Ta3NbV6Si6 [Amm2, no. 38] by r2SCAN => lattice constant a 4.889 Å, lattice constant b 12.91 Å, lattice constant c 7.111 Å
Sc4AuSeS2 [P2/m, no. 10] by r2SCAN => lattice constant a 6.535 Å, lattice constant b 3.707 Å, lattice constant c 6.707 Å
Ti5Cu [Cmmm, no. 65], Li_Cu center, 1 out of 6 by r2SCAN => lattice constant a 4.044 Å, lattice constant b 11.95 Å, lattice constant c 4.048 Å, mean distance from the doped site to its 12 nearest neighbours 2.894 Å, change in volume per atom 0.826 %
Li2BaAs2 [I4/mmm, no. 139] by r2SCAN => lattice constant a 4.544 Å, lattice constant c 10.68 Å
NaHgPO4 [Cmcm, no. 63], As_P center, 1 out of 4 by r2SCAN => lattice constant a 5.910 Å, lattice constant b 9.454 Å, lattice constant c 6.504 Å, mean distance from the doped site to its 4 nearest neighbours 1.690 Å, change in volume per atom 2.154 %
In3Ga2P3Sb2 [Cm, no. 8] by r2SCAN => lattice constant a 13.99 Å, lattice constant b 4.226 Å, lattice constant c 10.34 Å
HfTaNi6 [P-6m2, no. 187], Pd_Ni center (site 1 of 2), 1 out of 18 by r2SCAN => lattice constant a 5.177 Å, lattice constant c 4.287 Å, mean distance from the doped site to its 12 nearest neighbours 2.637 Å, change in volume per atom 1.619 %
HfMoFe4 [F-43m, no. 216], Ti_Hf center, 1 out of 4 by r2SCAN (remark: doubtful) => lattice constant a 6.891 Å, mean distance from the doped site to its 16 nearest neighbours 2.867 Å, change in volume per atom -1.221 %
Pd2In3 [P-3m1], Mo substituting for In (11-fold site), 1 in 18 by r2SCAN => lattice constant a 4.552 Å, lattice constant c 5.539 Å, mean distance from the doped site to its 11 nearest neighbours 2.966 Å, change in volume per atom -0.381 %
Sn2SiSe4 [Cm] by HSE06 => lattice constant a 10.12 Å, lattice constant b 7.795 Å, lattice constant c 6.441 Å, density 4.378 g/cm³, mean distance to the nearest neighbour 2.414 Å, β of the conventional cell 119.8 °
Mg4Pd5Cu [P4/mmm, no. 123] by r2SCAN => lattice constant a 3.165 Å, lattice constant c 15.09 Å
Co7Al [Fm-3m, no. 225], Rh_Co center (next to 12 Co), 1 out of 28 by r2SCAN => lattice constant a 7.108 Å, mean distance from the doped site to its 12 nearest neighbours 2.546 Å, change in volume per atom 1.033 %